DFT results

r2SCAN+rVV10 run on CaAgSb [P63mc], (10-10) face, AgSb-terminated, with 2 Ca beneath finished: empty surface states below conduction bottom = 0.20 eV, tensile surface stress averaged over directions = 0.3 N/m
r2SCAN+rVV10 run on Mn0.367Al0.633Sb [F-43m], random mixed crystal finished: energy of formation = -0.07 eV/atom
r2SCAN run on ZnS [F-43m], Au migration by the interstitial mechanism, zinc-blende, charge +1 finished: migration barrier (in all three dimensions) = 0.73 eV
r2SCAN run on LaNi2B2C [I4/mmm], neutral La monovacancy, μ_La at the La-rich limit finished: unrelaxed formation energy = 4.71 eV, change of net moment = 0.0 μB
HSE06 run on γ-BiB3O6, C substituting for O, Wyck. 4e, frac. coords [0.23, 0.58, 0.94] finished: transition level above valence band (+4/+3) = 2.26 eV, transition level below conduction band (+4/+3) = 2.67 eV, transition level above valence band (-1/-2) = 2.73 eV, transition level below conduction band (-1/-2) = 2.20 eV
HSE06 run on CaSi2O5 [P-1], (100) surface, ending in O over Si, O and O, from the bulk band edges finished: electron affinity = 1.18 eV
r2SCAN run on beta-V2O(PO4) [I41/amd], (110) face, terminated by a half-occupied layer of V2O4, with OP, V2O4 and OP beneath finished: outer atoms move out from slab middle (V) = -0.35 Å
r2SCAN run on PdRhO2 [R-3m], (10-11) surface, ending in half a plane of Pd over O finished: tensile surface stress averaged over directions = 1.2 N/m
r2SCAN run on ZrNbO4 [I41md], (110) face, terminated by 2 O, with ZrNb beneath finished: outer atoms move out from slab middle (O) = 0.07 Å
HSE06 run on Sc2TeO6 [P42/mnm], Sc vacancy (remark: further charges may be stable) finished: transition level above valence band (+1/0) = 1.18 eV, transition level below conduction band (+1/0) = 3.17 eV, transition level above valence band (0/-3) = 1.23 eV, transition level below conduction band (0/-3) = 3.11 eV
r2SCAN+rVV10 run on Ba2NiRhSi2 [P-4m2] finished: energy of formation = -0.65 eV/atom
r2SCAN run on beta-TaON, neutral N monovacancy, μ_N at the N-rich limit finished: defect formation energy = 3.04 eV